| Crystal | System | Method | Remark | Free-surface segregation energy from a substitutional site in bulk Cu (negative if bound) (solute at its most stable site on either fracture surface) [eV] |
|---|---|---|---|---|
| fluorine at a Σ = 27 (115)[1-10] symmetrical tilt boundary in an fcc copper bicrystal | one solute atom per 1.00 nm² | r2SCAN meta-GGA | not checked against measurements | -2.83 |